* CsGeSbI6 in P312: HSE06 C33 9.30 GPa, C44 3.50 GPa, polycrystalline Poisson's ratio ν (Hill average) 0.327, longitudinal sound velocity v_l (polycrystalline) 1.874 km s⁻¹, aggregate shear-wave velocity V_S 0.951 km s⁻¹, Debye characteristic temperature from elastic data 85.60 K
* Ag8Ge in I4/mmm: GFN1-xTB (tight binding) Hill shear modulus 16.72 GPa, Young's modulus (Voigt–Reuss–Hill average) 47.71 GPa, C11 123.9 GPa, C12 93.04 GPa, C13 104.8 GPa, C33 120.5 GPa
* Ta2Mo8AlNi in P-1: EAM (force field) (remark: without LO-TO splitting) highest-frequency Γ mode without LO–TO splitting 303 cm⁻¹
* Rb2HfClBr5 in I4mm: HSE06 theoretical band gap E_g 4.42 eV
* ordered Mg0.5Hg0.5MnTe2 in R3m: r2SCAN (remark: not the ground state) average volume per atom 33.4 Å³/atom
* ordered Hg0.4Zn0.6Se0.6Te0.4 in R3m: TM (remark: doubtful: it includes the strain energy of another functional's geometry) ΔH_f -0.29 eV atom⁻¹
* CaPdSn2 in Cmcm: r2SCAN d_max from Ca to its first coordination shell 3.591 angstrom
* V2CSb in P63/mmc, +3% biaxial strain in the (0001) plane: r2SCAN lattice strain Δd/d_0 of the (0001) planes -2.341 %